DFT results

## monoclinic hafnium dioxide, magnesium substituting for hafnium, net spin moment: 1 μB for charge +1, 0 μB for charge 0
DD-r2SCAN results
remark: the same atoms are lower as another defect; the host also self-traps holes; such values missed their lab check
vertical optical ionization energy, hole to the valence band, initial charge state +1: 2.70 eV